According to SCAN, Se5Ta2 (C2/m) has a D(E) averaged from about 0.4 eV below to about 0.4 eV above EF of 0.401 states/eV per atom. According to vdW-DF-cx, a neutral Ru vacancy in RuNi (R-3m) (32-atom cell, Ru-rich) (remark: doubtful: it includes the strain energy of another functional's geometry) has an E_f of 1.93 eV. According to PW91, AgAuCu3Al5 (Cm) (remark: doubtful: it includes the strain energy of another functional's geometry) has an alloy formation enthalpy from the C2/m parent compounds Au2Cu3Al5 and Ag2Cu3Al5 of -0.805 meV per atom. At the PBE+D3(BJ) level, an isolated sheet of GaS3Sc (P3m1) (1 layer) (remark: doubtful) shows an E_vac − E_CBM of 5.95 eV. At the DFT-LDA level, the (100) surface of Ti3CN2 (C2/m) (9.0 Å film) shows a D(E) averaged from about 0.2 eV below to about 0.2 eV above EF of 0.420 states/eV per atom. According to HSE06@PBE, the (110) facet of AlF4Li (P-43m) (11.7 Å film) has an E_vac − E_VBM of 11.57 eV. According to PBE+D3(BJ), an isolated sheet of BiSSbTe2 (R3m) (2 layers) has an electron effective mass of 0.09 m_e. At the MACE-MPA-0 (machine-learned potential) level, a neutral C vacancy in CHf2N2Zr (P-3m1) (24-atom cell, from the pure elements) shows an E_f of 2.09 eV. At the DFT (PBEsol) level, a neutral In-on-Al antisite (site 2 of 2) in ordered In0.2Ga0.4Al0.4N (Cm) (30-atom cell, from the pure elements) (remark: doubtful: it relaxed to a cell whose proportions differ from the given one's by over 8%) shows an E_f of 2.95 eV. At the DFT (PBEsol) level, the (001) facet of NbSi4W (I4_1/amd) (8.0 Å film) shows an E_vac − EF of 4.34 eV. According to PW91, the (11-20) facet of N2SiZn (P3m1) (4.6 Å film) has an E_vac − E_CBM of 4.45 eV. At the WC level, the (100) facet of ordered W0.5Mo0.5GeSi (C2/m) (16.0 Å film) (remark: doubtful: it includes the strain energy of another functional's geometry) shows a γ_surf of 2.06 J/m^2. According to DFT (PBE), ordered PbS0.5Se0.5 (R-3m) has an atomic volume of 28.5 Å^3/atom. At the DFT (PBEsol) level, the (100) facet of ordered Hf0.5Ti0.5O2 (Pmn2_1) (3.9 Å film) shows a γ_surf of 0.49 J/m^2. According to DFT-LDA, the (10-10) facet of C6Si5Sn (P31m) (4.8 Å film) has a γ_surf of 3.03 J/m^2. At the DFT (r2SCAN) level, BaO9SnSr2Zr2 (Cmmm) (remark: doubtful: the cell and its end members may not have kept one structure) shows an alloy formation enthalpy from the Cmmm parent compounds Ba3Zr2SnO9 and Sr3Zr2SnO9 of 1.618 meV per atom.